Computed values

* Zr₄ScP₅ (I4/mmm): r²SCAN absorption cross section per particle volume (C_abs/V) for a small sphere immersed in water, 400 to 700 nm 18 μm²/μm³, absorption cross section per particle volume (C_abs/V) for a small sphere immersed in water, 700 to 1350 nm 11 μm²/μm³
* In₅CoDy (P4/mmm): r²SCAN absorption cross section per particle volume (C_abs/V) for a small sphere immersed in water, 400 to 700 nm 10 μm²/μm³, absorption cross section per particle volume (C_abs/V) for a small sphere immersed in water, 700 to 1350 nm 4.7 μm²/μm³